First-principles data

Compound	System	Functional	Lattice constant a [Å]	Lattice constant c [Å]	Mean distance from the doped site to its 4 nearest neighbours [Å]	Change in volume per atom [%]
chalcopyrite copper indium ditelluride	substitutional bismuth impurity at the tellurium site (BiTe), with 25% bismuth	r2SCAN	6.247	12.62	2.763	1.453